Within DFT (PBEsol), PtPdSi2 in P21/m (-3% biaxial strain in the (001) plane, other dimensions held) is found to have a density of states N(E) averaged over approximately E_F ± 0.2 eV of 0.230 states/eV per atom and an average in-plane stress (tensile positive) of -14.28 GPa. Within DFT (r2SCAN), AlGaAs2 in Cm (under biaxial strain of +1% in the (001) plane) is found to have a first-shell Al bond distance (max.) of 2.477 Å and an ε_⊥ (normal to the (001) plane) of -0.726 %.